Calculated properties

Formula & Space group & Theory & U spin magnetic moment m$_s$ [μ_B] & experimental value \\
\hline
UO2 & Fm-3m & r2SCAN+D3 & 1.66 & ordered moment = 1.8 μB (for U, neutron diffraction) \\